Calculated properties

r2SCAN+rVV10 gives polar orthorhombic (Pca21) Hf0.5Zr0.5O2 with Si on 6.25% of the cation sites (clamped to the polar phase's (111) plane at -2% biaxial strain, in its own lowest orientation, one quasi-random Hf15Zr15Si2O64 cell) an average Bader charge per Si atom of 3.31 e, an average Bader charge per Hf atom of 2.72 e, an average Bader charge per Zr atom of 2.69 e and an average Bader charge per O atom of -1.37 e. r2SCAN+rVV10 gives non-polar orthorhombic (Pbcn) HfO2 with Si on 6.25% of the cation sites (clamped to the polar phase's (001) plane at -1% biaxial strain, in its own lowest orientation, one quasi-random Hf30Si2O64 cell) an average Bader charge per Si atom of 3.30 e, an average Bader charge per Hf atom of 2.74 e and an average Bader charge per O atom of -1.39 e. r2SCAN+rVV10 gives antipolar orthorhombic (Pbca) ZrO2 with Si on 12.5% of the cation sites, with the dopants filling adjacent cation planes in turn, normal to the polar phase's c axis (unstrained Zr<sub>28</sub>Si<sub>4</sub>O<sub>64</sub> supercell) an average Bader charge per Si atom of 3.30 e, an average Bader charge per Zr atom of 2.69 e and an average Bader charge per O atom of -1.38 e.